Simulation summary

According to ωB97X-D3(BJ), the gas-phase reaction Ru(C2H5)Cp(CO)2 + C6H5OH → Ru(OC6H5)Cp(CO)2 + C2H6 (second reactant: a molecular model of a phenolic hydroxyl; surface modeled: an oxidised carbon mask, or a resist) has a r_Ru–O (new bond in product 1) of 2.04 Å, a Ru-O Mayer BO (bond formed, product 1) of 0.64, a q_Ru (Hirshfeld, product 1) of 0.39 e, a H-C distance (new bond, second product) of 1.10 Å and a Mayer's bond order for the new hydrogen-carbon bond in the second-listed product of 0.98.